First-principles data

Q: What does HSE06+SOC give for Sb substituting for Si in plane 2 (site 1, 4 Si neighbors) at the a-Ti₀.₅₀Si₀.₅₀/Si interface, sample 15?
A: The segregation energy E_seg from the bulk is -0.42 eV and the ΔSBH for electrons is -0.343 eV.

Q: What does r2SCAN meta-GGA give for As_i in the a-Ti₀.₅₀(Si,Ge)0.50 layer of a contact to Si₀.₅Ge₀.₅ (site 1, coordination 1 Ti + 3 Ge + 4 Si, sample 14)?
A: The added volume ΔV from the dopant is 16.2 Å³, the energy remaining after the dopant is removed is 0.00 eV and the absolute residual volume change after dopant removal is 0.076 Å³.

Q: What does r2SCAN (our DFT code, on a learned potential's structure, mesh ang: 24, spin orbit: True) give for the W Σ3(112) grain boundary with P substituted at the loose site?
A: The grain boundary segregation energy per defect is -1.08 eV.

Q: What does HSE06 (our DFT code, on a learned potential's structure, coarse mesh) give for a Σ9(221) grain boundary in Ir with its roomy atom taken out?
A: The grain boundary segregation energy per defect is -1.57 eV and the interfacial energy of the grain boundary is 1.68 J m⁻².

Task: estimate the HSE06 hybrid DFT result for H hopping along As(for O)-Si⁴⁺-CH2(for O) in amorphous SiO2, model D (around 4: Si-O-Si 112° and 128°).
Answer: formation energy E_f relative to the atom in bulk crystalline Si -2.68 eV

Q: What does r2SCAN (our DFT code, on a learned potential's structure, mesh ang: 24) give for a Σ13(134) boundary in iridium with carbon occupying interstice 3 and with oxygen and nitrogen replacing the host atoms at the loose and tight sites respectively?
A: The grain boundary segregation energy per defect is -0.62 eV and the interfacial energy of the grain boundary is 1.10 J m⁻².

Task: estimate the HSE06+SOC result for P substituting for Si in plane 5 (site 1, 4 Si neighbors) at the a-Hf₀.₅₀Si₀.₅₀/Si interface, sample 2.
Answer: segregation energy E_seg from the bulk -0.44 eV and ΔSBH for electrons -0.589 eV

Task: estimate the r2SCAN (VASP, free layers: 2, k points: 12, layers: 4) result for O/Al/Rh/Al(111) at +2% strain.
Answer: adsorption energy ΔE_O at θ = 1/4 ML -4.54 eV and Φ(1/4 ML) − Φ(clean) 0.27 eV

Task: estimate the r2SCAN (VASP, relaxed, force limit: 0.01) result for P substituting for Si in atomic layer 1 of the interface between amorphous Ti₀.₅₀(Si,Ge)0.50 and Si₀.₅Ge₀.₅ (site 3, coordinated by 4 Ti and 2 Si, sample 6).
Answer: segregation energy E_seg from the bulk -1.54 eV, ΔSBH for electrons 0.001 eV and added volume ΔV from the dopant -2.70 Å³

Q: What does HSE06+SOC give for S_Si at the a-Ti₀.₅₀(Si,Ge)0.50/Si₀.₅Ge₀.₅ contact (wide sample 5, layer 5, site 4, nearest neighbors: 4 Si)?
A: The segregation energy E_seg from the bulk is -0.71 eV and the ΔSBH for electrons is -0.593 eV.

Q: What does LDA (VASP, on a learned potential's structure, mesh ang: 32) give for the Mo Σ11(332) grain boundary?
A: The interfacial energy of the grain boundary is 1.878 J m⁻².

Task: estimate the ωB97M-V (PySCF) result for gas-phase H₂(H₃C)Si–OSiH₃.
Answer: reaction energy with an F atom -0.960 eV